Calculated properties

r²SCAN predicts that substitutional iridium on the germanium site in ordered Ge0.25Si0.75 (P-4m2) (an ordered alloy) has a d_min(Ir–Si), q = +1 of 2.32 Å, a displacement of Ir from the lattice site in charge state +1 of 0.04 Å, a d_min(Ir–Si), q = -1 of 2.30 Å and a displacement of Ir from the lattice site in charge state -1 of 0.06 Å.

r²SCAN predicts that substitutional iridium on the germanium site in zinc-blende Ge0.5Si0.5 (F-43m) has a d_min(Ir–Si), q = +1 of 2.34 Å, a displacement of Ir from the lattice site in charge state +1 of 0.05 Å, a d_min(Ir–Si), q = 0 of 2.31 Å, a displacement of Ir from the lattice site in charge state 0 of 0.08 Å, a d_min(Ir–Si), q = -1 of 2.28 Å and a displacement of Ir from the lattice site in charge state -1 of 0.23 Å.